crystal, space group, system, theory, remark, result
non-crystalline HfO₂ carrying 6.7 fluorine atoms per nm² of surface, -, "P atom (bonded to 3 H, and to Hf of the surface) of intact adsorbed PH3, coverage = 0.84/nm2", PBEsol ΔSCF on r2SCAN+rVV10 geometries, "its lab check passed, but had no case like this; one small patch, and a learned potential made the glass; the surface is metastable, as it has a lower form; a bond of the surface opens", BE(P 2p3/2) relative to E_vac of the surface prior to adsorption (single-line experimental calibration) 137.20 eV
gas-phase conversion of Sn(CH₃O)Cl to Sn(CH₃O)₂ via protonolysis by CH₃OH with release of HCl, -, -, CCSD(T)//ωB97X-D3(BJ), -, enthalpy of reaction at 298 K 61.6 kJ/mol
CH3OH adsorbed on Mo(110) precovered with 1.1 PhMe per nm², -, slab cell with a surface area of 1.75 nm², rev-vdW-DF2, this method missed its lab check on clean surfaces; the clean surface's cell may differ in width, "E_ads − E_ads(clean surface), positive if weaker 0.09 eV"
HfZrO4, Pc, "Sr on Hf's site next to a vacancy of O, polar orthorhombic phase, Hf and Zr in alternate (001) planes, charge -1, spin 1/2, on the O site with 2 Hf and 1 Zr at a mean 2.11 Å, about C1 symmetry, nucleus: Sr with 7 O at 2.33 to 2.89 Å, part of the defect, 3.67 Å from the atom with the most spin", PBEsol on HSE06 geometries, the isotropic part lacks core polarization, a_iso(⁸⁷Sr) -58.2 MHz; dipolar hyperfine coupling constant T of ⁸⁷Sr (A∥ = a_iso + 2T) -6.17 MHz
"yttrium and tungsten co-doped tetragonal-phase ZrO₂ (P42/nmc), at 6.25% and 3.12% of cation sites, respectively", -, "fully relaxed, single Zr₂₉Y₂WO₆₄ SQS", DFT (PBEsol), the same calculation in r2SCAN+rVV10 missed its lab check, "mean strain-clamped static permittivity, electronic plus ionic 42.9; smallest principal static relative permittivity, strain-clamped 22.8; second-largest principal static permittivity at constant strain 52.1; highest principal static k value at fixed strain 53.9"
rhombohedral lanthanum aluminium oxide, -, Fᵢ, r2SCAN with HSE06 band edges, a lower state may be missing; such peaks were too low in GaN, luminescence band maximum for radiative capture of an electron by the defect with charge 0 1.34 eV
monoclinic gallium sesquioxide, -, "Li_Ga-Hf_Ga complex, minimum-energy configuration at every charge state", DFT (r2SCAN), not checked against measurements, "defect relaxation volume in charge state +1 at E_F = E_VBM 9.4 Å3; charge-state +1 relaxation volume, Fermi level pinned to the conduction band edge 16.6 Å3"
4H-carborundum, P6₃mc, "Si_C-Si_C complex, 4H polytype, charge +1, spin 1/2, on the hexagonal site of C and the hexagonal site of C, about Cs symmetry, nucleus: Si with 4 Si at 2.17 to 2.22 Å, part of the defect and with the most spin, mean of 2 alike", r2SCAN on HSE06 geometries, the isotropic part lacks core polarization, Si-29 contact hyperfine constant -42.5 MHz; ²⁹Si dipolar hyperfine coupling T (A∥ = a_iso + 2T) -26.9 MHz
bare ruthenium (0001) substrate, -, "band of the C-H stretch of CH3 bonded to N (the 5th highest in wavenumber of 7 such; 2 modes per cell) at the reacting site after the step Ta(NMe2)5 → Ta(NMe2)4* + NMe2*, 1.0 nm² per periodic cell", rev-vdW-DF2, such values missed their lab check in r2SCAN+rVV10; the product may have lower forms, harmonic band position averaged over modes with intensities as weights 2814 cm⁻¹
La-substituted polar orthorhombic HfO₂ with La on 12.5% of cation sites and 3.12% of the O sites vacant to compensate it, -, "epitaxially strained to the (111) plane of the polar phase at 0% biaxial strain, in its own lowest-energy orientation, single Hf₂₈La₄O₆₂ SQS", r2SCAN+rVV10, not checked against measurements, shortest edge length of the pseudo-cubic unit cell 5.105 Å; second-longest pseudocubic lattice parameter 5.145 Å; length of the longest pseudocubic cell edge 5.258 Å
cleavage of the Ti–O bond by aqueous OH⁻ in the Ti(OH)₂F-OTi(OH)₃ cluster model of TiO₂, -, hydrolysis in 1 M etchant with 3 extra explicit solvent waters, PBE0-D3(BJ)/SMD//B3LYP-D4, "this method missed its lab check; includes the metal's uptake of water; the metal may hold too few waters; forms with a further bridge, which can be much lower, were left out", "Gibbs free energy of the reactant complex relative to the separated reactants at 25 °C -33.4 kJ/mol; Gibbs energy of activation Δ‡G from separated reactants (titanium–oxygen bond cleavage, T = 25 °C) -7.1 kJ/mol"
Si vacancy with added 2 H near the interface of nitrided SiO2 on 4H-SiC(11-20), -, 2.2 Å on the 4H-SiC side of interface 1, DFT (r2SCAN), one site in one model; shallow levels aren't counted; the defect moves or rebonds away from this site; includes a wider rearrangement of the stack; a broken-symmetry spin state, stable charge state at the VBM of 4H-SiC 2 e; stable defect charge in the n-type limit (E_F = E_CBM) of 4H-SiC -2 e
"N,H-codoped monoclinic ZrO₂ (P21/c) with N on 1.56% and H on 1.56% of anion sites", -, fully relaxed Zr₃₂O₆₂NH supercell, hybrid DFT (HSE06), -, "mean strain-clamped static permittivity, electronic plus ionic 19.2; smallest principal static relative permittivity, strain-clamped 16.4; second-largest principal static permittivity at constant strain 19.9; highest principal static k value at fixed strain 21.2"
germanium (Ge), Fd3̄m, "Lomer edge dislocation with an Ti interstitial, Burgers vector 1/2⟨110⟩, line along ⟨110⟩, glide plane (001), core structure: 5/7 ring, one defect per 16.1 Å of line", DFT (r2SCAN), the crystal between the cell's cores is strongly sheared, "nearest-neighbour distance of Ti in the bulk, charge state +2 2.57 Å; Löwdin partial charge of Ti in the bulk for the +2 charge state 0.72 e; Hirshfeld magnetic moment of Ti in the bulk in charge state +2 1.31 μB"
silicon-rich hydrogenated amorphous silicon nitride (SiN:H) with 13% H (modelled as Si52N56H16), -, "reaction Si-H + H2 → Si-H + H2 of one molecule with one Si-H bond, at one 1.49 Å bond picked as typical, with the attacked Si bonded to 1 H, 1 N and 2 Si, and the leaving H to 1 Si, at the transition state", r2SCAN+rVV10, the glass is a bond-switching model; other bonds change too, imaginary frequency (rest of the glass fixed) 1307 cm⁻¹; Si(attacked)–H(leaving) distance 1.80 Å; interatomic distance from the attacked Si center to the attacking H of the reacting molecule 1.60 Å; H···H distance (attacking atom of the molecule to transferred atom) 1.11 Å; H···H separation (leaving atom to transferred atom) 1.01 Å
an extra N atom in amorphous Ti35Al15N50, -, "in one cell, at the most stable site, with nearby atoms Al 1.98, Al 2.01, Ti 2.13, Ti 2.38, Ti 2.46, Ti 2.69, Ti 2.70 Å away, without zero-point energy", PBEsol on rescaled r2SCAN geometries, not checked against measurements; a learned potential made the glass, "solution energy per atom at the energetically most favourable site, relative to N₂(g) -1.92 eV"